Relaxed structures from a DFT study of Ga on Si's site near the interface of Si4O5N2 on Si(001)

They can include metastable forms and reference structures, such as a clean host or a free molecule. Learned potentials proposed many of the starting structures, and made any amorphous part.

A periodic cell (GaH6N22O54Si153, charge -1), relaxed in HSE06:
236
Lattice="11.5491 0 0 0 11.5491 0 -0.5436 -0.5228 28.8671" pbc="T T T"
O 10.916 7.344 0.189
O 3.3 11.329 0.368
O 0.402 11.364 0.364
Si 9.239 3.806 0.504
Si 10.311 11.45 0.533
O 5.12 6.037 0.606
Si 4.567 7.555 0.678
Si 4.94 11.262 0.652
Si 5.003 3.263 0.826
Si 2.083 3.549 0.757
Si 9.476 7.469 1.021
Si 2.271 7.591 1.061
Si 1.85 11.371 1.173
Si 9.578 1.811 1.835
O 5.564 8.079 1.856
Si 5.426 5.213 2.026
Si 9.558 9.597 1.983
Si 1.8 5.539 2.092
Si 5.455 1.469 2.161
Si 9.412 5.494 2.183
Si 1.875 1.817 2.338
Si 5.538 9.666 2.305
Si 1.819 9.431 2.411
Si 7.584 1.72 3.261
Si 11.356 1.853 3.447
Si 7.4 5.571 3.371
Si 7.621 9.648 3.406
Si 3.656 5.573 3.544
Si 11.394 5.569 3.45
Si 11.336 9.459 3.54
Si 3.721 1.695 3.713
Si 3.695 9.562 3.763
Si 7.499 3.646 4.731
Si 7.498 7.581 4.684
Si 7.574 -0.065 4.825
Si 11.348 7.499 4.832
Si 11.359 11.447 4.81
Si 3.71 3.689 4.943
Si 11.378 3.707 4.877
Si 3.705 7.515 4.904
Si 3.655 11.418 5.11
Si 9.395 7.525 6.14
Si 9.468 -0.111 6.204
Si 1.748 3.683 6.25
Si 5.657 3.671 6.229
Si 9.411 3.697 6.17
Si 1.732 7.532 6.2
Si 5.656 7.548 6.192
Si 1.662 11.425 6.277
Si 5.675 11.409 6.254
Si 9.416 5.625 7.545
Si 9.434 9.471 7.514
Si 1.725 1.778 7.622
Si 5.633 1.763 7.604
Si 9.452 1.79 7.576
Si 1.746 5.626 7.589
Si 5.656 5.623 7.563
Si 1.706 9.466 7.552
Si 5.633 9.465 7.571
Si 3.683 1.748 8.925
Si 3.702 5.63 8.92
Si 11.352 5.628 8.929
Si 3.652 9.487 8.875
Si 7.545 9.48 8.929
Si 11.349 9.478 8.908
Si 7.54 1.754 8.953
Si 11.363 1.775 8.962
Si 7.537 5.628 8.959
Si -0.177 -0.167 10.312
Si 3.662 -0.175 10.285
Si 7.527 -0.165 10.327
Si -0.176 3.692 10.294
Si 3.686 3.673 10.26
Si 7.525 3.678 10.277
Si -0.177 7.582 10.276
Si 3.661 7.591 10.258
Si 7.536 7.575 10.293
Si 9.438 3.64 11.616
Si 1.771 3.655 11.631
Si 5.6 3.679 11.624
Si 9.466 7.603 11.637
Si 5.583 7.657 11.611
Si 1.763 -0.177 11.684
Si 5.566 -0.167 11.663
Si 9.457 -0.16 11.687
Si 1.746 7.555 11.653
Si 9.483 5.608 12.839
Si 5.537 5.687 12.837
Si 5.566 1.755 13.01
Si 1.755 5.582 12.957
Si 1.745 1.752 13.052
Si 9.442 1.759 13.053
Si 1.8 9.457 13.078
Si 5.616 9.518 13.111
Si 9.448 9.491 13.079
Si 7.514 5.77 14.029
Si -0.214 5.431 14.243
Si 3.698 5.663 14.295
Si -0.186 1.707 14.432
Si 7.479 1.72 14.377
Si 3.676 1.808 14.423
Si -0.153 9.414 14.4
Si 3.711 9.451 14.52
Si 7.554 9.621 14.517
Si 7.33 3.858 15.275
Si -0.128 7.352 15.523
Si 7.53 7.535 15.578
Si 3.61 3.8 15.731
Si -0.191 -0.235 15.801
Si 3.732 -0.103 15.801
Si -0.269 3.609 15.827
Si 3.742 7.458 15.854
Si 7.613 -0.015 16.055
Si 9.06 3.852 16.746
Si 5.62 4.443 16.78
Si 9.481 7.061 16.767
Si 5.785 6.792 16.941
Si 1.695 6.852 16.898
Si 1.745 0.206 16.995
H 1.727 1.705 16.971
Si 1.702 4.357 17.048
Si 5.564 -0.038 17.307
N 9.284 5.415 17.419
Si 9.673 -0.045 17.472
O 8.284 2.744 17.757
O 1.403 7.802 18.205
O 5.347 10.116 18.2
O 6.03 3.946 18.322
N 5.626 1.347 18.416
N 9.749 7.628 18.395
O 9.454 10.218 18.431
O 10.229 1.089 18.546
O 1.974 3.709 18.537
O 6.288 6.976 18.495
Si 6.883 2.592 18.589
Si 9.683 6.01 18.954
Si 1.835 -0.047 19.323
Si 9.374 8.931 19.404
O 11.11 5.458 19.477
Si 4.418 9.945 19.547
N 3.546 -0.103 19.597
O 3.42 8.663 19.557
Si 1.813 8.361 19.656
Si 4.519 1.323 19.785
N 1.034 1.487 19.928
Si 7.128 7.074 19.885
Si 10.861 1.298 20.048
Si 1.904 3.043 20.02
N 7.79 8.677 20.007
N 1.175 9.979 19.957
O 7.381 2.314 20.089
N 8.472 5.946 20.13
N 3.464 2.524 20.562
O 1.347 7.109 20.662
O 10.381 9.011 20.719
O 7.545 -0.293 20.809
Si 0.427 5.715 20.832
O 5.405 9.717 20.801
O 10.648 -0.033 20.929
O 10.117 2.464 20.891
H 6.119 6.855 20.922
O 1.302 4.299 20.954
Si 7.007 9.752 21.07
Si -0.066 10.153 21.136
Si 7.025 1.192 21.225
N 5.346 1.161 21.326
Si 9 5.67 21.744
N 10.733 5.905 22.044
H 2.886 0.523 22.073
Si 3.864 1.613 22.069
O 8.614 4.168 22.183
Si 9.225 2.68 22.258
O 7.953 1.678 22.446
O 8.068 6.719 22.551
O 7.301 9.282 22.599
O 0.679 10.228 22.574
Si 7.213 7.836 23.334
O 5.629 7.454 23.385
O 3.952 2.043 23.635
O 10.126 2.478 23.553
Si 10.934 6.184 23.748
H 1.065 4.61 23.853
O 10.779 7.755 24.141
Si 1.029 10.845 24.067
O -0.059 0.431 24.306
N 0.838 5.485 24.308
O 3.248 8.142 24.342
O 2.493 -0.033 24.357
H 7.092 4.361 24.441
O 9.591 5.556 24.435
Si 4.715 7.552 24.718
Si 3.572 1.056 24.919
Si 10.572 1.634 24.867
N 7.813 7.787 24.932
N 0.888 9.503 25.105
N 7.097 4.99 25.229
Si 8.373 6.128 25.346
O 4.901 0.287 25.44
O 4.611 6.082 25.423
Si 10.914 8.793 25.389
Si 2.205 8.529 25.543
O 9.776 9.93 25.47
O 9.296 0.945 25.619
O -0.158 2.603 25.798
N 5.38 8.669 25.846
Si 1.308 5.585 25.978
O 3.044 1.981 26.129
Si 7.062 8.888 26.055
N 7.281 10.615 26.057
Si 5.723 5.186 26.228
O 1.828 7.104 26.189
Si 8.925 11.066 26.273
O 2.439 4.492 26.372
Si 5.923 -0.035 26.681
O 2.956 9.405 26.664
O 10.916 8.014 26.793
N 5.048 3.731 26.856
Si 3.345 3.326 27.019
N 0.006 5.358 27.024
N 8.889 6.256 26.951
Si 4.447 9.136 27.197
O 6.449 1.358 27.331
Ga -0.483 3.559 27.292
Si 10.488 6.581 27.448
O 6.311 6.07 27.468
O 7.441 8.435 27.573
N 5.089 10.574 27.907
O 9.238 11.038 27.869
Si 5.953 2.764 28.01
O 9.42 3.393 27.973
Si 7.643 6.854 27.964
O 4.357 7.931 28.256
H 1.22 7.297 28.568
O 0.335 2.695 28.658
N 3.019 3.011 28.714
O 7.145 3.442 28.86

A periodic cell (GaH6N22O54Si153, charge -1), relaxed in HSE06:
236
Lattice="11.5491 0 0 0 11.5491 0 -0.5436 -0.5228 28.8671" pbc="T T T"
O 10.923 7.356 0.208
O 3.301 11.319 0.356
O 0.386 11.351 0.36
Si 10.295 11.44 0.52
Si 2.204 3.46 0.641
O 5.176 6.047 0.628
Si 4.941 11.262 0.638
Si 9.284 3.861 0.666
Si 4.571 7.545 0.685
Si 5.212 3.314 0.839
Si 9.476 7.448 1.026
Si 2.266 7.557 1.044
Si 1.844 11.345 1.155
Si 9.55 1.789 1.859
O 5.551 8.093 1.866
Si 1.764 5.471 2
Si 9.539 9.586 1.975
Si 5.482 1.475 2.146
Si 5.461 5.255 2.073
Si 1.867 1.804 2.293
Si 9.317 5.54 2.3
Si 5.524 9.68 2.311
Si 1.811 9.404 2.393
Si 7.576 1.715 3.292
Si 11.357 1.854 3.433
Si 11.385 5.556 3.431
Si 7.608 9.664 3.412
Si 3.607 5.553 3.504
Si 7.349 5.638 3.486
Si 11.328 9.455 3.526
Si 3.717 1.708 3.673
Si 3.675 9.563 3.758
Si 7.472 7.636 4.748
Si 7.569 -0.063 4.848
Si 7.483 3.652 4.755
Si 11.344 7.493 4.818
Si 11.36 11.445 4.797
Si 3.695 3.688 4.928
Si 11.37 3.705 4.87
Si 3.682 7.503 4.881
Si 3.646 11.434 5.085
Si 9.399 7.534 6.148
Si 9.473 -0.108 6.205
Si 1.738 3.682 6.244
Si 5.634 3.672 6.234
Si 9.406 3.699 6.172
Si 1.721 7.535 6.194
Si 5.614 7.563 6.21
Si 1.66 11.433 6.267
Si 5.654 11.414 6.254
Si 9.41 5.628 7.547
Si 1.7 9.473 7.545
Si 9.437 9.477 7.521
Si 1.715 1.781 7.62
Si 5.614 1.765 7.608
Si 9.447 1.792 7.579
Si 1.736 5.628 7.582
Si 5.639 5.627 7.564
Si 5.602 9.478 7.582
Si 3.668 1.751 8.93
Si 7.529 1.756 8.949
Si 3.688 5.632 8.921
Si 11.346 5.631 8.928
Si 3.633 9.497 8.887
Si 7.533 9.484 8.921
Si 11.349 9.485 8.91
Si 11.356 1.779 8.964
Si 7.526 5.63 8.955
Si -0.182 -0.162 10.316
Si 3.648 -0.167 10.294
Si 7.517 -0.163 10.324
Si -0.182 3.697 10.296
Si 3.675 3.677 10.263
Si 7.515 3.68 10.276
Si -0.181 7.585 10.273
Si 3.651 7.593 10.258
Si 7.527 7.578 10.286
Si 9.43 3.644 11.615
Si 1.764 3.659 11.636
Si 5.591 3.683 11.624
Si 9.458 7.605 11.629
Si 5.575 7.659 11.607
Si 1.753 -0.172 11.692
Si 5.558 -0.163 11.664
Si 9.449 -0.157 11.684
Si 1.739 7.556 11.653
Si 9.477 5.612 12.838
Si 5.531 5.692 12.838
Si 5.558 1.759 13.011
Si 1.748 5.587 12.961
Si 1.738 1.757 13.057
Si 9.436 1.761 13.05
Si 1.796 9.456 13.076
Si 5.609 9.518 13.109
Si 9.441 9.491 13.072
Si 7.509 5.776 14.029
Si -0.22 5.433 14.244
Si 3.692 5.67 14.298
Si -0.193 1.708 14.434
Si 7.474 1.725 14.374
Si 3.669 1.809 14.427
Si -0.159 9.41 14.39
Si 3.706 9.451 14.521
Si 7.548 9.62 14.512
Si 7.327 3.863 15.274
Si -0.132 7.356 15.524
Si 7.528 7.539 15.582
Si 3.604 3.806 15.73
Si -0.193 -0.244 15.788
Si 3.723 -0.105 15.801
Si -0.274 3.612 15.827
Si 3.739 7.463 15.863
Si 7.606 -0.017 16.045
Si 9.058 3.858 16.746
Si 5.614 4.447 16.776
Si 9.48 7.067 16.772
Si 5.786 6.793 16.948
Si 1.688 6.866 16.908
Si 1.735 0.192 16.998
H 1.715 1.691 16.979
Si 1.697 4.367 17.047
Si 5.56 -0.043 17.301
Si 9.669 -0.056 17.449
N 9.29 5.419 17.422
O 8.279 2.746 17.75
O 1.392 7.822 18.213
O 5.351 10.115 18.201
O 6.022 3.946 18.318
N 5.62 1.346 18.403
N 9.757 7.632 18.4
O 9.448 10.221 18.428
O 10.243 1.093 18.495
O 1.975 3.711 18.531
O 6.3 6.961 18.501
Si 6.876 2.591 18.577
Si 9.7 6.012 18.956
Si 1.834 -0.05 19.331
Si 9.376 8.936 19.407
O 11.131 5.465 19.473
Si 4.421 9.944 19.547
N 3.546 -0.105 19.591
O 3.418 8.667 19.554
Si 1.812 8.369 19.668
Si 4.517 1.321 19.774
N 1.034 1.49 19.916
Si 7.144 7.061 19.89
Si 10.858 1.311 20.001
Si 1.91 3.042 20.012
N 7.793 8.669 20.008
N 1.18 9.986 19.998
O 7.37 2.308 20.076
N 8.495 5.939 20.136
N 3.468 2.523 20.552
O 1.364 7.109 20.667
O 10.376 9.03 20.728
O 7.542 -0.302 20.802
O 10.094 2.485 20.811
Si 0.447 5.714 20.831
O 5.407 9.707 20.803
O 10.622 -0.013 20.886
H 6.138 6.835 20.93
O 1.318 4.297 20.951
Si 7.01 9.742 21.071
Si -0.087 10.186 21.149
Si 7.017 1.183 21.209
N 5.341 1.148 21.314
Si 9.033 5.664 21.75
N 10.766 5.898 22.049
H 2.874 0.533 22.068
Si 3.865 1.61 22.061
Si 9.23 2.661 22.202
O 8.646 4.161 22.191
O 7.944 1.684 22.421
O 8.103 6.715 22.551
O 7.318 9.274 22.599
O 0.6 10.329 22.613
Si 7.244 7.827 23.334
O 10.175 2.353 23.439
O 5.661 7.441 23.377
O 3.972 2.035 23.626
H 1.145 4.618 23.843
Si 10.982 6.165 23.756
Si 1.024 10.88 24.115
O 10.817 7.733 24.157
O 2.513 -0.034 24.345
N 0.893 5.477 24.314
O 3.282 8.136 24.319
H 7.146 4.354 24.408
O 9.636 5.535 24.428
O 0.006 0.485 24.516
Si 4.739 7.527 24.704
Si 3.595 1.048 24.911
Si 10.493 1.649 24.864
N 7.846 7.764 24.932
N 0.91 9.495 25.098
N 7.146 4.973 25.203
Si 8.422 6.108 25.34
O 4.913 0.252 25.419
O 4.644 6.045 25.387
Si 10.942 8.781 25.399
Si 2.24 8.534 25.519
O 9.801 9.919 25.465
O 9.212 0.915 25.559
O 11.056 2.785 25.779
N 5.4 8.622 25.854
Si 1.377 5.59 25.984
N 7.282 10.565 26.047
O 3.083 1.979 26.122
Si 7.08 8.845 26.059
Si 5.768 5.165 26.192
O 1.891 7.112 26.18
Si 8.916 11.039 26.252
O 2.505 4.489 26.398
O 2.987 9.415 26.638
Si 5.927 -0.08 26.662
N 5.125 3.7 26.819
O 10.935 8.017 26.81
N 8.935 6.216 26.949
Si 3.423 3.311 27.023
N 0.086 5.394 27.04
Si 4.46 9.109 27.193
O 6.456 1.305 27.305
Ga -0.377 3.604 27.359
O 6.34 6.052 27.438
Si 10.527 6.574 27.469
O 7.479 8.399 27.572
O 9.238 -0.491 27.85
Si 6.105 2.767 27.942
N 5.102 10.545 27.903
Si 7.677 6.815 27.953
O 0.74 2.524 28.282
O 4.35 7.912 28.256
O 7.495 3.395 28.461
H 1.243 7.318 28.551
N 3.22 3.01 28.74
O 9.995 3.774 28.7

A periodic cell (GaH6N22O54Si153, net moment 1 μB), relaxed in HSE06:
236
Lattice="11.5491 0 0 0 11.5491 0 -0.5436 -0.5228 28.8671" pbc="T T T"
O 7.68 3.959 0
O 10.917 7.342 0.189
O 3.301 11.336 0.391
O 0.399 11.368 0.382
Si 9.233 3.809 0.494
Si 10.305 11.454 0.527
O 5.122 6.036 0.613
Si 4.946 11.272 0.644
Si 2.079 3.546 0.745
Si 4.574 7.556 0.675
Si 5 3.258 0.813
Si 9.474 7.468 1.01
Si 2.275 7.588 1.054
Si 1.847 11.376 1.177
Si 9.573 1.815 1.841
O 5.569 8.085 1.853
Si 5.431 5.21 2.026
Si 9.549 9.595 1.984
Si 1.801 5.54 2.106
Si 5.462 1.477 2.169
Si 9.41 5.496 2.183
Si 5.541 9.667 2.314
Si 1.866 1.826 2.359
Si 1.815 9.419 2.421
Si 7.586 1.723 3.269
Si 7.402 5.568 3.373
Si 11.389 5.563 3.447
Si 7.621 9.651 3.413
Si 11.346 1.856 3.452
Si 3.658 5.561 3.544
Si 11.327 9.468 3.537
Si 3.723 1.694 3.713
Si 3.69 9.561 3.765
Si 7.499 3.648 4.739
Si 7.499 7.58 4.685
Si 7.576 -0.064 4.832
Si 11.35 7.499 4.83
Si 11.357 11.446 4.819
Si 11.373 3.711 4.887
Si 3.708 7.508 4.907
Si 3.708 3.687 4.955
Si 3.656 11.413 5.116
Si 9.395 7.527 6.137
Si 9.465 -0.108 6.211
Si 5.659 3.669 6.234
Si 9.408 3.697 6.176
Si 1.732 7.532 6.198
Si 5.659 7.548 6.192
Si 1.745 3.681 6.255
Si 1.66 11.427 6.28
Si 5.676 11.411 6.258
Si 9.418 5.627 7.545
Si 9.438 9.47 7.515
Si 1.725 1.778 7.628
Si 5.631 1.763 7.61
Si 9.453 1.791 7.583
Si 1.745 5.626 7.59
Si 5.651 5.623 7.564
Si 1.71 9.466 7.553
Si 5.633 9.465 7.572
Si 3.682 1.748 8.929
Si 3.701 5.632 8.921
Si 11.351 5.63 8.93
Si 3.655 9.486 8.877
Si 7.546 9.48 8.928
Si 11.35 9.478 8.907
Si 7.54 1.753 8.955
Si 11.362 1.774 8.966
Si 7.537 5.63 8.956
Si -0.174 -0.168 10.313
Si 3.663 -0.175 10.286
Si 7.528 -0.166 10.327
Si -0.174 3.694 10.294
Si 3.684 3.674 10.26
Si 7.523 3.68 10.275
Si -0.174 7.582 10.275
Si 3.661 7.591 10.259
Si 7.536 7.575 10.29
Si 9.438 3.641 11.613
Si 1.771 3.656 11.632
Si 5.6 3.681 11.622
Si 9.466 7.604 11.634
Si 5.584 7.657 11.611
Si 1.764 -0.178 11.685
Si 5.568 -0.167 11.663
Si 9.459 -0.161 11.685
Si 1.746 7.557 11.655
Si 9.483 5.609 12.836
Si 5.536 5.688 12.836
Si 5.567 1.756 13.008
Si 9.444 1.759 13.049
Si 1.755 5.584 12.957
Si 1.746 1.752 13.051
Si 1.802 9.457 13.079
Si 5.617 9.518 13.111
Si 9.449 9.491 13.078
Si 7.514 5.771 14.027
Si -0.214 5.431 14.242
Si 3.697 5.665 14.296
Si -0.185 1.707 14.431
Si 7.481 1.721 14.374
Si 3.677 1.808 14.422
Si -0.153 9.415 14.4
Si 3.712 9.452 14.521
Si 7.555 9.623 14.516
Si 7.33 3.858 15.272
Si -0.128 7.353 15.521
Si 7.53 7.537 15.575
Si 3.612 3.801 15.73
Si -0.189 -0.234 15.8
Si 3.733 -0.102 15.8
Si -0.268 3.61 15.824
Si 3.742 7.46 15.854
Si 7.614 -0.013 16.053
Si 9.06 3.852 16.745
Si 5.622 4.444 16.778
Si 9.481 7.061 16.766
Si 5.785 6.794 16.94
Si 1.695 6.853 16.899
Si 1.746 0.207 16.995
H 1.727 1.707 16.962
Si 1.703 4.358 17.048
Si 5.565 -0.036 17.308
N 9.285 5.415 17.415
Si 9.675 -0.042 17.473
O 8.285 2.742 17.751
O 1.402 7.805 18.202
O 5.348 10.117 18.196
O 6.034 3.947 18.318
N 5.628 1.349 18.414
N 9.748 7.628 18.391
O 9.453 10.218 18.425
O 10.231 1.091 18.545
O 1.974 3.708 18.534
O 6.288 6.977 18.491
Si 6.886 2.592 18.589
Si 9.683 6.011 18.952
Si 1.838 -0.045 19.325
Si 9.374 8.932 19.401
O 11.11 5.459 19.473
Si 4.419 9.946 19.544
N 3.548 -0.101 19.594
O 3.421 8.664 19.551
Si 1.815 8.363 19.653
Si 4.522 1.325 19.784
N 1.036 1.488 19.926
Si 7.128 7.076 19.883
Si 10.864 1.299 20.049
Si 1.906 3.044 20.019
N 7.79 8.678 20.006
N 1.177 9.981 19.955
O 7.385 2.315 20.088
N 8.471 5.947 20.127
N 3.466 2.526 20.559
O 1.348 7.11 20.658
O 10.383 9.011 20.714
O 7.547 -0.292 20.808
Si 0.428 5.717 20.828
O 5.406 9.719 20.799
O 10.65 -0.033 20.929
O 10.121 2.465 20.892
H 6.118 6.856 20.921
O 1.303 4.3 20.952
Si 7.008 9.754 21.067
Si -0.066 10.152 21.132
Si 7.028 1.194 21.225
N 5.349 1.164 21.326
Si 9.001 5.67 21.74
N 10.734 5.906 22.04
H 2.889 0.526 22.074
Si 3.866 1.617 22.066
O 8.615 4.169 22.183
Si 9.227 2.681 22.257
O 7.956 1.678 22.446
O 8.069 6.715 22.554
O 7.301 9.282 22.597
O 0.678 10.22 22.572
Si 7.213 7.837 23.328
O 5.628 7.454 23.384
O 3.951 2.043 23.635
O 10.127 2.484 23.556
Si 10.934 6.184 23.742
H 1.093 4.631 23.834
O 10.775 7.754 24.142
Si 1.026 10.841 24.061
O -0.064 0.425 24.301
N 0.838 5.489 24.307
O 3.246 8.145 24.345
O 2.49 -0.036 24.356
H 7.086 4.369 24.433
O 9.596 5.554 24.439
Si 4.713 7.554 24.714
Si 3.569 1.053 24.912
Si 10.574 1.631 24.861
N 7.811 7.786 24.931
N 0.886 9.503 25.107
N 7.097 4.988 25.229
Si 8.374 6.127 25.339
O 4.898 0.284 25.439
O 4.609 6.085 25.424
Si 10.913 8.792 25.387
Si 2.202 8.53 25.545
O 9.774 9.928 25.473
O 9.295 0.948 25.619
O -0.15 2.588 25.804
N 5.38 8.671 25.845
Si 1.306 5.588 25.973
O 3.045 1.974 26.13
Si 7.062 8.887 26.051
N 7.281 10.615 26.059
Si 5.723 5.19 26.222
O 1.829 7.105 26.196
Si 8.925 11.068 26.266
O 2.435 4.492 26.374
Si 5.924 -0.035 26.673
O 2.952 9.404 26.672
O 10.915 8.015 26.796
N 5.045 3.734 26.855
N 8.886 6.254 26.949
Si 3.343 3.324 27.005
N 0.006 5.358 27.024
Si 4.445 9.136 27.191
O 6.449 1.357 27.329
Ga -0.49 3.561 27.277
Si 10.485 6.581 27.442
O 6.306 6.066 27.472
O 7.438 8.435 27.572
O 9.24 -0.506 27.868
N 5.086 10.578 27.907
Si 5.952 2.764 27.997
O 9.414 3.393 27.967
Si 7.639 6.854 27.955
O 4.36 7.939 28.261
H 1.214 7.299 28.566
O 0.314 2.708 28.669
N 3.013 3.007 28.712

A periodic cell (H6N22O54Si154), relaxed in r2SCAN:
236
Lattice="11.5491 0 0 0 11.5491 0 -0.5436 -0.5228 28.8671" pbc="T T T"
O 10.904 7.294 0.167
O 3.296 11.325 0.326
O 0.388 11.352 0.301
Si 10.293 11.42 0.501
Si 9.29 3.845 0.572
O 5.142 6.024 0.595
Si 4.939 11.252 0.627
Si 2.188 3.559 0.656
Si 4.565 7.535 0.655
Si 5.187 3.283 0.827
Si 9.46 7.449 1.007
Si 2.265 7.588 1.016
Si 1.838 11.352 1.122
Si 9.553 1.79 1.813
O 5.547 8.072 1.841
Si 5.462 5.236 2.04
Si 1.783 5.526 2.023
Si 9.543 9.581 1.962
Si 5.477 1.457 2.137
Si 1.829 1.828 2.234
Si 9.369 5.517 2.231
Si 5.526 9.663 2.288
Si 1.809 9.423 2.379
Si 7.575 1.721 3.265
Si 11.345 1.859 3.413
Si 7.38 5.604 3.42
Si 11.394 5.559 3.43
Si 7.608 9.653 3.392
Si 3.639 5.56 3.508
Si 11.329 9.455 3.515
Si 3.688 1.724 3.633
Si 3.679 9.566 3.74
Si 7.487 3.649 4.737
Si 7.488 7.609 4.707
Si 7.573 -0.066 4.821
Si 11.345 7.498 4.814
Si 11.353 11.448 4.785
Si 3.689 3.686 4.917
Si 11.369 3.703 4.862
Si 3.688 7.513 4.876
Si 3.631 11.447 5.054
Si 9.397 7.532 6.139
Si 9.467 -0.106 6.196
Si 1.736 3.683 6.239
Si 5.634 3.672 6.219
Si 9.405 3.701 6.166
Si 1.725 7.534 6.189
Si 5.63 7.557 6.187
Si 5.648 11.427 6.224
Si 1.657 -0.114 6.256
Si 9.409 5.63 7.544
Si 1.698 9.475 7.538
Si 9.434 9.479 7.513
Si 1.714 1.781 7.616
Si 5.616 1.767 7.597
Si 9.445 1.794 7.574
Si 1.735 5.629 7.581
Si 5.639 5.627 7.555
Si 5.607 9.482 7.555
Si 3.67 1.755 8.925
Si 7.527 1.761 8.948
Si 3.688 5.635 8.919
Si 11.344 5.633 8.929
Si 3.638 9.497 8.874
Si 7.528 9.491 8.914
Si 11.347 9.486 8.907
Si 11.355 1.781 8.963
Si 7.523 5.631 8.953
Si -0.184 -0.16 10.316
Si 3.65 -0.166 10.287
Si 7.514 -0.158 10.324
Si -0.184 3.698 10.299
Si 3.675 3.679 10.265
Si 7.512 3.684 10.281
Si -0.184 7.588 10.277
Si 3.651 7.598 10.258
Si 7.522 7.584 10.284
Si 9.427 3.647 11.623
Si 1.762 3.662 11.64
Si 5.588 3.688 11.634
Si 9.453 7.609 11.634
Si 5.573 7.663 11.614
Si 1.754 -0.168 11.691
Si 5.555 -0.157 11.667
Si 9.447 -0.152 11.687
Si 1.738 7.562 11.659
Si 9.471 5.617 12.848
Si 5.527 5.699 12.854
Si 5.553 1.761 13.023
Si 1.746 5.59 12.968
Si 1.737 1.758 13.064
Si 9.434 1.764 13.061
Si 1.794 9.465 13.085
Si 5.606 9.526 13.117
Si 9.439 9.497 13.08
Si 7.506 5.778 14.049
Si -0.223 5.441 14.255
Si 3.684 5.677 14.316
Si -0.193 1.712 14.447
Si 7.471 1.728 14.388
Si 3.664 1.815 14.444
Si -0.162 9.423 14.405
Si 3.703 9.463 14.534
Si 7.546 9.628 14.521
Si 7.319 3.862 15.293
Si -0.135 7.367 15.534
Si 7.519 7.552 15.598
Si -0.193 -0.235 15.816
Si 3.725 -0.097 15.825
Si -0.273 3.616 15.843
Si 3.602 3.811 15.755
Si 3.723 7.477 15.881
Si 7.611 -0.012 16.065
Si 9.057 3.861 16.756
Si 5.613 4.448 16.808
Si 9.477 7.087 16.782
Si 1.673 6.883 16.937
Si 1.737 0.175 17.035
H 1.718 1.674 17.05
Si 5.769 6.801 16.955
Si 1.693 4.374 17.074
Si 5.571 -0.04 17.321
N 9.277 5.431 17.419
Si 9.672 -0.039 17.485
O 8.294 2.762 17.788
O 1.356 7.848 18.238
O 5.353 10.111 18.219
N 5.642 1.344 18.441
O 6.032 3.955 18.356
N 9.763 7.635 18.423
O 10.234 1.119 18.539
O 6.271 6.975 18.514
O 9.463 10.236 18.471
Si 6.893 2.6 18.617
O 1.973 3.711 18.559
Si 9.69 6.007 18.954
Si 1.834 -0.054 19.372
Si 9.375 8.937 19.431
O 11.122 5.44 19.465
N 3.55 -0.104 19.626
O 3.403 8.666 19.572
Si 4.417 9.938 19.562
Si 1.794 8.374 19.697
Si 4.531 1.319 19.805
Si 7.125 7.06 19.893
Si 10.857 1.324 20.044
N 1.035 1.487 19.961
Si 1.913 3.038 20.039
N 7.787 8.663 20.022
O 7.395 2.319 20.121
N 8.473 5.921 20.13
N 1.173 9.99 20.066
N 3.475 2.524 20.581
O 1.344 7.1 20.688
O 7.549 -0.304 20.814
Si 0.433 5.7 20.825
O 10.358 9.026 20.773
O 5.4 9.703 20.823
O 10.591 -0.004 20.919
O 10.136 2.505 20.898
H 6.131 6.831 20.942
O 1.313 4.293 20.982
Si 7.005 9.743 21.078
Si 7.04 1.183 21.246
Si -0.116 10.195 21.191
N 5.359 1.157 21.357
Si 9.001 5.645 21.737
N 10.736 5.869 22.035
H 2.891 0.524 22.099
Si 3.871 1.613 22.085
O 8.612 4.156 22.232
Si 9.245 2.673 22.268
O 7.992 1.649 22.466
O 8.087 6.695 22.565
O 7.309 9.273 22.613
O 0.526 10.377 22.681
Si 7.22 7.819 23.326
O 5.632 7.431 23.373
O 10.174 2.452 23.563
O 3.939 2.052 23.656
H 1.229 4.716 23.749
Si 10.948 6.166 23.724
O 10.79 7.751 24.074
Si 0.999 10.896 24.171
H 7.063 4.384 24.341
N 0.851 5.466 24.313
O 3.217 8.097 24.341
O 2.508 -0.065 24.376
O 9.636 5.538 24.466
O 0.05 0.564 24.638
Si 4.697 7.517 24.693
Si 3.573 1.043 24.923
Si 10.479 1.678 24.945
N 7.826 7.753 24.928
N 0.868 9.49 25.133
N 7.098 4.956 25.174
Si 8.373 6.089 25.325
Si 10.895 8.761 25.347
O 4.908 0.275 25.426
O 4.589 6.032 25.378
O 9.78 9.923 25.432
Si 2.187 8.508 25.548
O 9.198 0.931 25.599
N 5.369 8.624 25.827
O 10.989 2.797 25.981
Si 1.339 5.554 25.969
Si 7.05 8.836 26.041
N 7.264 10.559 26.027
O 3.021 1.954 26.142
Si 5.722 5.149 26.171
O 1.8 7.082 26.22
Si 8.891 11.025 26.242
O 2.466 4.473 26.397
Si 5.925 -0.076 26.659
O 10.868 7.92 26.724
O 2.95 9.385 26.66
N 5.087 3.676 26.797
N 8.859 6.159 26.95
Si 3.393 3.291 27.018
N -0.004 5.262 27.014
Si 4.444 9.106 27.178
O 6.484 1.304 27.305
Si -0.404 3.623 27.354
O 6.282 6.039 27.421
Si 10.448 6.516 27.429
O 7.444 8.386 27.559
O 9.219 11.02 27.835
Si 6.071 2.757 27.93
N 5.092 10.543 27.886
Si 7.615 6.8 27.954
O 0.715 2.834 28.201
O 4.366 7.892 28.225
O 9.883 3.603 28.329
O 7.424 3.452 28.479
H 1.201 7.307 28.528
N 3.182 2.99 28.733
